Computed values

formula & system & theory & result \\
\hline
monoclinic HfO$_2$, space group P21/c, doped with aluminum (6.25% of cation sites) and containing 1.56% compensating oxygen vacancies & in-plane lattice fixed to the polar phase's (001) plane at 0% biaxial strain, most stable orientation of this phase, one Hf$_{30}$Al$_2$O$_{63}$ special quasirandom structure & r2SCAN+rVV10 & mean Al charge state from Bader partitioning, positive for electron loss 2.59 e; mean Hf charge state from Bader partitioning, positive for electron loss 2.72 e; mean O charge state from Bader partitioning, positive for electron loss -1.38 e \\
wurtzite AlN in which Ti replaces 4.17% of the cations and C replaces 4.17% of the anions & unstressed, disorder represented by a single Al$_{46}$Ti$_2$C$_2$N$_{46}$ quasirandom cell & r2SCAN+rVV10 & mean Al charge state from Bader partitioning, positive for electron loss 2.50 e; mean Ti charge state from Bader partitioning, positive for electron loss 1.95 e; mean N charge state from Bader partitioning, positive for electron loss -2.47 e; mean C charge state from Bader partitioning, positive for electron loss -2.59 e \\
halite-type Al$_{0.67}$Sc$_{0.33}$N with gadolinium replacing 16.7% of the host cations & unstressed, disorder represented by a single Al$_{24}$Sc$_{16}$Gd$_8$N$_{48}$ quasirandom cell & r2SCAN+rVV10 & mean Al charge state from Bader partitioning, positive for electron loss 2.50 e; mean Sc charge state from Bader partitioning, positive for electron loss 1.89 e; mean Gd charge state from Bader partitioning, positive for electron loss 1.86 e; mean N charge state from Bader partitioning, positive for electron loss -2.19 e \\
rock salt-type AlN:Zn,Zr (25% Zn, 25% Zr, relative to all cations) & unstressed, disorder represented by a single Al$_{24}$Zn$_{12}$Zr$_{12}$N$_{48}$ quasirandom cell & r2SCAN+rVV10 & mean Al charge state from Bader partitioning, positive for electron loss 2.52 e; mean Zr charge state from Bader partitioning, positive for electron loss 2.36 e; mean Zn charge state from Bader partitioning, positive for electron loss 1.16 e; mean N charge state from Bader partitioning, positive for electron loss -2.14 e \\